DFT results

compound	system	functional	remark	quadrupole coupling C_Q of ⁶⁷Zn [MHz]
low-density a-InGaZnO4 model with ρ = 5.24 g·cm⁻³	Zn atom (bonded to 5 O; 3.61 Å from the defect) at interstitial H (charge -1; as H on metal; nearest metals In at 1.8 Å, In at 2.9 Å, Zn at 3.3 Å, In at 3.4 Å and Zn at 3.5 Å)	HSE06 on r2SCAN geometries	such values missed their lab check; a learned potential made the glass; usually not the lowest form at this charge	24.5